Simulation summary

PBE0-D3(BJ)/SMD//B3LYP-D4 run on In-O cleavage by H3PO4(aq) in a model of In silicate (cluster: [In(OH)3-OSi(OH)3]⁻), 1 M etchant, 3 more waters treated explicitly, bond from the metal to the incoming group forms first (remark: this method missed its lab check; the metal has fewer neighbors than in many solids, so may react far more easily than its film; the metal may hold too few waters; ωB97M-V's barriers on metals are below measured ones; forms with a further bridge, which can be much lower, were left out) finished: Gibbs energy of activation at 25 °C taken as the largest increase from the reactants or any preceding minimum on or off the reaction path = 34.3 kJ mol⁻¹, log10 of the reaction rate per bond in 1/s from the Eyring equation at 25 °C with 1 M etchant = 6.8
r2SCAN-D4/SMD//B3LYP-D4 run on Ge(OH)3–SiH3 + H2O (aqueous Ge–Si cleavage, SiGe cluster model), competing direct path, no adduct formed, not the lowest path found, 3 extra explicit waters, pure water (remark: this method missed its lab check; ωB97M-V's barriers for Ge and SiGe are far above those from measured etch rates) finished: overall free-energy barrier ΔG‡ (25 °C, largest climb from the reactants or any earlier minimum) = 161.6 kJ mol⁻¹
PBE0-D3(BJ)/SMD//B3LYP-D4 run on aqueous cleavage of the In-O bond of In(OH)2(H2O)-OZn(OH)(H2O)2 (a cluster model of an oxide of In, Ga, Zn or Sn, such as IGZO or ITO) by acid hydrolysis with H3O⁺, hydrolytic pathway, 1 M etchant, 3 added explicit waters (remark: this method missed its lab check; the metal has fewer neighbors than in many solids, so may react far more easily than its film; the metal may hold too few waters; ωB97M-V's barriers on metals are below measured ones; forms with a further bridge, which can be much lower, were left out) finished: overall free-energy barrier ΔG‡ (25 °C, largest climb from the reactants or any earlier minimum) = 43.0 kJ mol⁻¹, log10 of the reaction rate per bond in 1/s from the Eyring equation at 25 °C with 1 M etchant = 5.3
ωB97M-V/C-PCM//B3LYP-D4 run on aqueous cleavage of the Si-C bond of Si(OH)3-CH2OH (a cluster model of a low-k film, as made or after a plasma) by acid hydrolysis with H3O⁺, 3 additional explicit water molecules, 1 M etchant, dissociative pathway (remark: this method missed its lab check; probably too high, as the hydronium must stay beside the bond) finished: overall free-energy barrier ΔG‡ (25 °C, largest climb from the reactants or any earlier minimum) = 183.4 kJ mol⁻¹, log10 of the reaction rate per bond in 1/s from the Eyring equation at 25 °C with 1 M etchant = -19.3
LC-ωPBE-D3(BJ)/SMD//B3LYP-D4 run on aqueous cleavage of the Si-O bond of Si(OH)-O at a corner of the prism Si6O9, on the edge between its two triangles, whose other corners bear H (a cluster model of SiO2) by HF, microsolvated by 3 extra waters, 1 mol/L etchant, associative route, not the most favorable path found (remark: this method missed its lab check) finished: overall free-energy barrier ΔG‡ (25 °C, largest climb from the reactants or any earlier minimum) = 62.1 kJ mol⁻¹
ωB97M-V/SMD//B3LYP-D4 run on Si-O hydrolysis step in acidic wet etching of SiO2 (modeled by the Si(OH)3-OSiH3 cluster) with aqueous H3O⁺, with 2 extra explicit water molecules and 1 M etchant, via an associative route (remark: this method missed its lab check; probably too high, as the hydronium must stay beside the bond) finished: overall free-energy barrier ΔG‡ (25 °C, largest climb from the reactants or any earlier minimum) = 79.6 kJ mol⁻¹, log10 of the reaction rate per bond in 1/s from the Eyring equation at 25 °C with 1 M etchant = -1.1, Eyring log(k_2/M⁻¹ s⁻¹) per bond at 25 °C and infinite dilution = -1.1
ωB97M-V/C-PCM//B3LYP-D4 run on cleavage of the Ta–O bond by HF in water for the TaO(OH)2-OTaO(OH)2 cluster model of Ta2O5, 1 M etchant, 3 more waters treated explicitly, bond from the metal to the incoming group forms first (remark: this method missed its lab check; the metal has fewer neighbors than in many solids, so may react far more easily than its film; the metal may hold too few waters; ωB97M-V's barriers on metals are below measured ones; forms with a further bridge, which can be much lower, were left out) finished: overall free-energy barrier ΔG‡ (25 °C, largest climb from the reactants or any earlier minimum) = 123.4 kJ mol⁻¹, log10 of the reaction rate per bond in 1/s from the Eyring equation at 25 °C with 1 M etchant = -8.8
ωB97M-V/SMD//B3LYP-D4 run on aqueous cleavage of the Sn-O bond of Sn(OH)3-OGa(OH)2(H2O) (a cluster model of an oxide of In, Ga, Zn or Sn, such as IGZO or ITO) by H2O2 (keeping its O-O bond), explicit solvation by 3 extra H2O, etchant conc. 1 M, alternate mechanism to the lowest found, via initial addition of the new ligand to the metal (remark: this method missed its lab check; the metal has fewer neighbors than in many solids, so may react far more easily than its film; the metal may hold too few waters; ωB97M-V's barriers on metals are below measured ones; forms with a further bridge, which can be much lower, were left out) finished: overall free-energy barrier ΔG‡ (25 °C, largest climb from the reactants or any earlier minimum) = 58.4 kJ mol⁻¹
ωB97M-V/SMD//B3LYP-D4 run on Ge-Si bond oxidation in an aqueous medium with H2O2 as the oxidizing agent (SiGe represented by a GeH(SiH3)F-SiH3 cluster), extra explicit H2O: 3, etchant: 1 mol/L, path: alternative to lowest found, mechanism: multistep oxidation (remark: this method missed its lab check; ωB97M-V's barriers for Ge and SiGe are far above those from measured etch rates) finished: overall free-energy barrier ΔG‡ (25 °C, largest climb from the reactants or any earlier minimum) = 102.3 kJ mol⁻¹
PBE0-D3(BJ)/SMD//B3LYP-D4 run on Si-N bond scission by aqueous H3PO4 in Si(NH2)F2-NH2 (a model cluster for Si3N4), microsolvated by 3 extra waters, 1 mol/L etchant, associative route, not the most favorable path found (remark: this method missed its lab check; ωB97M-V's Si-N barriers are far below those from measured etch rates) finished: overall free-energy barrier ΔG‡ (25 °C, largest climb from the reactants or any earlier minimum) = 57.8 kJ mol⁻¹
ωB97M-V/C-PCM//B3LYP-D4 run on attack by H2O2, with retention of its O–O bond, that ruptures the Zr–O bond of a Zr(OH)3-OZr(OH)3 cluster representing ZrO2 in aqueous medium, explicit solvation by 3 extra H2O, etchant conc. 1 M, alternate mechanism to the lowest found, via initial addition of the new ligand to the metal (remark: this method missed its lab check; the metal has fewer neighbors than in many solids, so may react far more easily than its film; the metal may hold too few waters; ωB97M-V's barriers on metals are below measured ones; forms with a further bridge, which can be much lower, were left out) finished: overall free-energy barrier ΔG‡ (25 °C, largest climb from the reactants or any earlier minimum) = 80.7 kJ mol⁻¹
PBE0-D3(BJ)/SMD//B3LYP-D4 run on OH⁻-induced Si–C bond scission in Si(CH3)2(OH)–CH3 (low-k OSG cluster model) in aqueous solution, 3 additional explicit water molecules, 1 M etchant, direct pathway without adduct formation (remark: this method missed its lab check; B3LYP-D4 and ωB97M-V disagree, so the saddle may be misplaced) finished: overall free-energy barrier ΔG‡ (25 °C, largest climb from the reactants or any earlier minimum) = 155.4 kJ mol⁻¹, log10 of the reaction rate per bond in 1/s from the Eyring equation at 25 °C with 1 M etchant = -14.4